Within optB88-vdW, La2Ni8PtSi (Immm) (remark: doubtful: it includes the strain energy of another functional's geometry) is found to have an E<sub>form</sub> of -0.48 eV per atom.

triclinic HfScAu<sub>8</sub>Zn<sub>2</sub> (P-1) was studied in optB88-vdW (remark: doubtful: it includes the strain energy of another functional's geometry), where its E<sub>form</sub> equals -0.47 eV per atom.

Ca3Ga6BiSb2 (C2/m) was studied in TM (remark: doubtful: it includes the strain energy of another functional's geometry), where its E<sub>form</sub> equals -0.39 eV per atom.

Within MACE-MPA-0 (machine-learned potential), tetragonal CuZn<sub>2</sub>AlTe<sub>4</sub> (I-42m) is found to have an E<sub>form</sub> of -0.43 eV per atom.

Within MACE-MPA-0 (machine-learned potential), Pb2MgSnSe4 (P2/m) is found to have an E<sub>form</sub> of -0.67 eV per atom.

Cd4MgSe5 (R-3m) was studied in PBEsol, where its E<sub>form</sub> equals -0.63 eV per atom.

monoclinic Be<sub>2</sub>Si<sub>2</sub>PSb<sub>3</sub> (C2) was studied in WC, where its E<sub>form</sub> equals -0.01 eV per atom.

Within GAM, hexagonal InGaBP<sub>3</sub> (P6<sub>3</sub>mc) is found to have an E<sub>form</sub> of 0.15 eV per atom.

hexagonal Fe<sub>3</sub>GaSi<sub>2</sub> (P6/mmm) was studied in PBEsol, where its E<sub>form</sub> equals -0.40 eV per atom.

Pt3MoSe2Te6 (P3m1) was studied in r²SCAN+rVV10, where its E<sub>form</sub> equals -0.10 eV per atom.

hexagonal VCr<sub>3</sub>B<sub>8</sub> (P6/mmm) was studied in MACE-MPA-0 (machine-learned potential), where its E<sub>form</sub> equals -0.47 eV per atom.

tetragonal dihafnium nitride (I4<sub>1</sub>/amd) was studied in r²SCAN, where its E<sub>form</sub> equals -1.32 eV per atom.